{"compound": "Mg3ZnO4", "space_group": "Imm2", "method": "GGA-PBE", "minimum optical phonon frequency ω_min at the Γ point (imaginary modes negative) [cm^-1]": 164.6, "direction-averaged optical dielectric constant": 3.347, "zero-frequency electronic refractive index (directional average)": 1.829}